Formula; Symmetry; Case; Theory; Computed band-gap energy [eV]
RaSnSe2; Pm, monoclinic; nonmagnetic calculation; vdW-DF-cx; 0.77
Na7Mn2Cl8F3; Cmcm, orthorhombic; -; r²SCAN+U; 3.07
CsCuCl2; Immm, orthorhombic; nonmagnetic calculation; r2SCAN; 2.37
Y3Si2O6Cl5; C2/m, monoclinic; -; HSE06; 6.14
Ba3Si2B6O16; P-1, triclinic; -; r2SCAN; 5.82
LiMnSnO4; Imma, orthorhombic; -; PBE; 0.92
Mn2Pb15Se3; R-3m, rhombohedral; -; r²SCAN+rVV10; 0.00
NaAu2AsP2; C2/c, monoclinic; -; r²SCAN+rVV10; 0.73